Calculated properties

With HSE, we obtain for LiCrV(P2O7)2 (space group P1) a calculated direct band gap of 2.66 eV. With r2SCAN+rVV10, we obtain for CH3EuO7S (space group P41) a calculated direct band gap of 0.44 eV. With HSE, we obtain for the strontium hafnium iridium oxide Sr2HfIrO6 (space group C2/m) a calculated direct band gap of 1.32 eV. With HSE, we obtain for the lanthanum magnesium titanium oxide La2MgTiO6 (space group R-3) a calculated direct band gap of 5.02 eV and a calculated electronic band gap Eg with SOC included of 4.96 eV. With HSE, we obtain for intermetallic CsRb3Mg2Pb2 (space group Pm) a calculated direct band gap of 0.34 eV, a calculated electronic band gap Eg with SOC included of 0.07 eV and a calculated lowest direct energy gap with spin–orbit effects of 0.31 eV. With HSE, we obtain for K2HfBr4Cl2 (space group C2/m) a calculated direct band gap of 4.38 eV, a calculated electronic band gap Eg with SOC included of 4.32 eV and a calculated lowest direct energy gap with spin–orbit effects of 4.32 eV. With HSE, we obtain for the potassium uranium titanium sulfide K3U2TiS6 (space group C2/m) a calculated direct band gap of 0.58 eV. Calculations on the cesium copper vanadium telluride Cs2Cu2VTe4 (space group C222) with HSE yield a calculated direct band gap of 1.04 eV. With HSE, we obtain for the rubidium thallium iridium oxide Rb2TlIrO4 (space group I-4m2) a calculated direct band gap of 1.75 eV. Calculations on Ca2GeS4 (space group P21) with HSE yield a calculated direct band gap of 3.53 eV and a calculated electronic band gap Eg with SOC included of 3.53 eV. Calculations on EuGa3(BO3)4 (space group C2) with HSE yield a calculated direct band gap of 2.86 eV. With r²SCAN, we obtain for the cadmium gallium tantalum oxide CdGaTaO5 (space group C2/c) a calculated direct band gap of 3.17 eV and a calculated electronic band gap Eg with SOC included of 3.08 eV.